First-principles data

Compound & Space group & Case & Method & Remark & Calculated energy gap [eV] \\
\hline
SnInSrH & #156 & - & PBEsol & - & 0.35 \\
ordered Cd0.5Hg0.5Se & #115 & (1+1) SL & r2SCANh & - & 0.63 \\
MgAt2 & #122 & - & r2SCAN+SOC & - & 2.23 \\
Pt2Mo-type VNi2 & Immm & - & HSE06 & - & 0.00 \\
HfW2N & P4/nmm & - & TPSS & - & 0.00 \\
HfGeO4 & I41/amd & - & SCAN & - & 5.05 \\
ordered Fe2TiSi0.5Ge0.5 & #123 & (1+1) SL & HSE06 & - & 1.87 \\
La2CuAuIn2Ga4 & Pmm2 & 1 + 1 superlattice & r²SCAN & - & 0.00 \\
GaScGeTe & #10 & (1+1) SL & PBEsol & - & 0.00 \\
NbScCN & #164 & (4+4) SL & PBEsol & - & 0.00 \\
ordered AgAl0.5Ga0.5O2 & #164 & (1+1) SL & r²SCAN & - & 1.48 \\
AlTiB4 & #191 & (2+2) SL & HSE06 & - & 0.00 \\
CrB4 & #58 & - & r2SCAN+rVV10 & - & 0.00 \\
ordered Mg0.5Zn0.25Cd0.25S0.25Se0.75 & #8 & (1+1) SL & HSE06 & - & 2.58 \\
TiW2N & P4/nmm & - & HSEsol & - & 0.00 \\
Ni2Co2PtHf & #44 & (3+3) SL & PBEsol & - & 0.00 \\
CoRhMo2 & #123 & - & BEEF-vdW & - & 0.00 \\
HgAuCsTe2 & #67 & - & PBE0 & - & 2.15 \\
ordered Mo0.5W0.5Co4Pt & #115 & (1+1) SL & AM05 & doubtful & 0.00 \\
Y2H2ClI3 & #156 & - & rVV10 & - & 2.94 \\
TlRbF2 & #38 & (1+1) SL & HSE06 & - & 3.98 \\
AlMo2N & #187 & - & PBEsol+DMFT & - & 0.00 \\
ordered Hg0.5Zn0.25Cd0.25S & #8 & (1+1) SL & r²SCAN & - & 0.71 \\
ordered SrNiCuSi0.5Ge0.5 & #156 & (1+1) SL & TASK & - & 0.00 \\